orthorhombic ReFe2Si3 (Cmmm), with the lattice vectors of MnFe2Si3; PBEsol+DMFT; maximum long-time d-shell magnetic moment in the paramagnetic phase: 0.639 μB; largest equal-time local magnetic moment of any d shell: 1.760 μB; mass enhancement m*/m: 1.639
orthorhombic TaCo2B4 (Immm); PBEsol+DMFT; maximum long-time d-shell magnetic moment in the paramagnetic phase: 0.109 μB; largest equal-time local magnetic moment of any d shell: 1.414 μB; mass enhancement m*/m: 1.227
monoclinic Mn2Pt3Ni2 (Cm); PBEsol+DMFT; maximum long-time d-shell magnetic moment in the paramagnetic phase: 3.866 μB; largest equal-time local magnetic moment of any d shell: 3.974 μB
rhombohedral FePt3 (R-3m); PBEsol+DMFT; maximum long-time d-shell magnetic moment in the paramagnetic phase: 2.756 μB; largest equal-time local magnetic moment of any d shell: 2.939 μB